carbon substituting for aluminum near the interface of amorphous Al2O3 on amorphous InGaZnO4, at a depth of 0.1 Å in amorphous Al2O3 from interface 2, 4-fold coordinated by O by HISS (remark: one site in one model; shallow levels aren't counted; includes a wider rearrangement of the stack) -> Fermi-level-independent charge state in the band gap of amorphous InGaZnO4 1 e